First-principles data

* NiO(OH) in Pnma: r2SCAN+U shear modulus 73 GPa, Young's modulus 183 GPa